{"compound": "TaMnLaSrO6", "space_group": "Pc", "method": "r2SCAN+U", "highest spin moment in any atom-centred sphere [Bohr magnetons]": 4.22, "energy of the lowest competing magnetic order relative to the lowest altermagnetic order [meV per magnetic atom]": -2.0}
{"compound": "Bi2AuPdBa", "space_group": "P2_1/m", "method": "r2SCAN+rVV10", "Ba 5d partial density of states at the Fermi level per eV per Ba atom": 0.29, "Pd 4d partial density of states at the Fermi level per eV per Pd atom": 0.27, "Au 5d partial density of states at the Fermi level per eV per Au atom": 0.11, "Bi 6s partial density of states at the Fermi level per eV per Bi atom": 0.032, "Bi 6p partial density of states at the Fermi level per eV per Bi atom": 0.51}
{"compound": "Ir2ZrMg", "space_group": "P4/mmm", "method": "r2SCAN", "Zr 4d partial density of states at the Fermi level per eV per Zr atom": 0.11, "Ir 5d partial density of states at the Fermi level per eV per Ir atom": 0.15}
{"compound": "Ir2NiW", "space_group": "Pmmm", "method": "r2SCAN", "net magnetization [T]": 0.095, "Fermi-level spin polarization [%]": -30}
{"compound": "Co4La8Sr", "space_group": "I4/m", "method": "r2SCAN", "absorption cross section per particle volume (C_abs/V) for a small sphere immersed in water, 400 to 700 nm [μm²/μm³]": 17, "absorption cross section per particle volume (C_abs/V) for a small sphere immersed in water, 700 to 1350 nm [μm²/μm³]": 5.3}
{"compound": "Pd6Ca5Sr", "space_group": "Immm", "method": "r2SCAN", "unscreened Drude plasma energy [eV]": 4.25, "smallest eigenvalue of the unscreened plasma frequency tensor [eV]": 4.20, "lowest-energy plasmon [eV]": 9.69, "plasmonic figure of merit −ε′/ε″ at 633 nm": 1.3, "αs (opaque sample) [%]": 33, "luminous transmittance of a 10 nm thick film [%]": 47}
{"compound": "V4C3S", "space_group": "P6_3/mmc", "method": "r2SCAN", "highest spin moment in any atom-centred sphere [Bohr magnetons]": 0.54}
{"compound": "RuAcAsH", "space_group": "P4/nmm", "method": "r2SCAN", "real part of the dielectric constant at a wavelength of 633 nm": 11, "imaginary relative permittivity (2nk) at 633 nm": 14}
{"compound": "AgScSi", "space_group": "Pnma", "method": "r2SCAN", "formation energy [eV atom⁻¹]": -0.55}
{"compound": "Ba2SrMg", "space_group": "P4mm", "method": "r2SCAN", "interband contribution to ε2 at 3 eV": 4.3, "interband contribution to ε2 at 5 eV": 1.5}
{"compound": "In2ZnLa3", "space_group": "P4/mmm", "method": "r2SCAN", "plasma frequency [eV]": 3.17, "root mean square (RMS) electron velocity on the Fermi surface [×10⁵ m/s]": 3.96, "ρλ [×10⁻¹⁶ Ω m²]": 24.4, "min. plasma freq. [eV]": 3.12, "ωp,max [eV]": 3.19, "best-axis ρλ [×10⁻¹⁶ Ω m²]": 23.2}
{"compound": "Au4Ca2Ba3", "space_group": "C2/m", "method": "r2SCAN", "Ba 5d partial density of states at the Fermi level per eV per Ba atom": 1.12, "Ca 3d partial density of states at the Fermi level per eV per Ca atom": 0.53, "Au 5d partial density of states at the Fermi level per eV per Au atom": 0.045}
{"compound": "Sr2CrO3Cl", "space_group": "P4/nmm", "method": "r2SCAN+U", "formation energy [eV atom⁻¹]": -2.84}
{"compound": "Pt6PdCr2", "space_group": "C2/m", "method": "r2SCAN", "highest spin moment in any atom-centred sphere [Bohr magnetons]": 3.05}
{"compound": "SrRhAs2", "space_group": "Imm2", "method": "r2SCAN", "real part of the dielectric constant at a wavelength of 633 nm": 8.9, "imaginary relative permittivity (2nk) at 633 nm": 12}
{"compound": "NH4MgBr3", "space_group": "P6_3", "method": "r2SCAN+rVV10", "volume [Å³/atom]": 17.2}